{"compound": "one adsorbed Zr atom on the bare (100) surface of TiC", "method": "r2SCAN+rVV10", "shortest distance to an C atom at the most stable adsorption site [Å]": 2.18, "height h at the preferred adsorption site, above the top atom of the clean surface [Å]": 1.88, "net Bader charge at the lowest-energy adsorption site [e]": 1.12, "adatom local spin magnetic moment, magnitude, by Hirshfeld analysis at the energetically most favourable site [μ_B]": 1.14}